tetragonal MgPb [P4/mmm], +2.4% biaxial strain in the (001) plane by LDA -> density of states within about 0.2 eV of the Fermi level 0.424 states/eV per atom, mean Fermi velocity 13.00 10⁵ m/s, mean in-plane stress, positive in tension -0.253 GPa
ordered Ta0.5Nb0.5Te2, free-standing 2D crystal by RPBE -> density of states within about 0.2 eV of the Fermi level 0.890 states/eV per atom
trigonal PtCuAl [P3m1] by PBE -> density of states within about 0.2 eV of the Fermi level 0.445 states/eV per atom
orthorhombic Nb2MoSi6 [Immm] by PBEsol -> density of states within about 0.2 eV of the Fermi level 0.300 states/eV per atom
SnSSe [P63mc], on the lattice of MoSSe by r2SCAN (remark: doubtful) -> density of states within about 0.2 eV of the Fermi level 0.484 states/eV per atom
tetragonal GaSb2P3 [I-4m2] by PBEsol -> density of states within about 0.2 eV of the Fermi level 0.259 states/eV per atom
Cu3HgC [Pm-3m] by PBEsol -> density of states within about 0.2 eV of the Fermi level 0.296 states/eV per atom
tetragonal BaBiS2Br [I4mm] by PBEsol -> density of states within about 0.2 eV of the Fermi level 0.231 states/eV per atom
trigonal niobium disulphide [P-3m1] by LDA -> density of states within about 0.2 eV of the Fermi level 0.516 states/eV per atom, mean Fermi velocity 5.094 10⁵ m/s
cubic selenium [Pm-3m] by PBEsol -> density of states within about 0.2 eV of the Fermi level 0.480 states/eV per atom, mean Fermi velocity 16.30 10⁵ m/s
orthorhombic ordered Ta0.5Nb0.5N [Pmm2], at 5 GPa by LDA -> density of states within about 0.2 eV of the Fermi level 0.078 states/eV per atom
hexagonal Ge3C [P63mc], +2.25% biaxial strain in the (0001) plane by PBE -> density of states within about 0.2 eV of the Fermi level 0.135 states/eV per atom, energy relative to the unstrained cell 8.847 meV/atom, mean in-plane stress, positive in tension 3.717 GPa